Formula & Case & Theory & Remark & Result \\
\hline
OH-terminated amorphous Ta$_2$O$_5$ (4.7 OH nm⁻²) & reaction O-H* + MoCl5 → O-MoCl4* + HCl at a full inhibitor layer of trimethoxy(propyl)silane (bound by Si(nPr)(OMe)3 + H* → SiC5H13O2* + CH4O; 1.6 per nm²), less one molecule per cell,, cell footprint 1.27 nm² & rev-vdW-DF2//r2SCAN+rVV10 & not checked against measurements; one patch of a glass that a learned potential made; the slab has a lower form & ΔE$_{TS}$ (vs. separated reactants) -0.76 eV; reaction barrier from the adsorbed state 0.46 eV; TS energy on the inhibited surface relative to that on the uninhibited surface, each at its best site 1.18 eV; ΔE, separated reactants → adsorbed products -1.33 eV; energy of the separated products relative to the separated reactants -1.09 eV \\
bare Mo(110) & reaction MoCl5 → MoCl4* + Cl* at a full inhibitor layer of (dimethylamino)dimethyl(3,3,3-trifluoropropyl)silane (bound by SiMe2(C2H4CF3)(NMe2) → SiC7H15NF3* + ½ H2; 2.0 per nm²), 1.54 nm² cell, gas at 10 Pa & transition-state theory on optB88-vdW//r2SCAN+rVV10 & not checked against measurements; from a constrained structure, not a true saddle; other bonds change too; the adsorbed precursor is ionized, so this holds only at about one per cell; the top may be a constrained point on the way into the layer; with estimated vibrations & log10(r$_{net}$ / s⁻¹) per site at 250 °C, competing reactions neglected 2.1; log10(r$_{net}$ / s⁻¹) per site at 400 °C, competing reactions neglected 3.9; log10(r$_{net}$ / s⁻¹) per site at 550 °C, competing reactions neglected 3.9 \\
W(110), with half a layer of O in threefold hollows (2×1) & reaction [C4H9S]* + HfCl4 → Cl* + [C4H9S]HfCl3 at a full inhibitor layer of butanethiol (bound by BuSH → C4H9S* + ½ H2; 5.3 per nm²), 1.70 nm² cell & rev-vdW-DF2//r2SCAN+rVV10 & not checked against measurements; from a constrained structure, not a true saddle & ΔE$_{TS}$ (vs. separated reactants) 4.01 eV; reaction barrier from the adsorbed state 4.34 eV \\
amorphous Si$_3$N$_4$ with surface densities of 4.3 NH$_2$ and 4.3 NH per nm² & H2O adsorbed on a full inhibitor layer of 2,2,6,6-tetramethyl-3,5-heptanedione (enol) (bound by Hthd + NH2* → C11H19O2* + NH3; 1.7 per nm²), cell footprint 1.16 nm² & ωB97M-V//r2SCAN+rVV10 & r2SCAN+rVV10 missed its lab check on layers' densities and losses; one patch of a glass that a learned potential made; the slab has a lower form & adsorption energy of the intact molecule, negative when bound -0.29 eV \\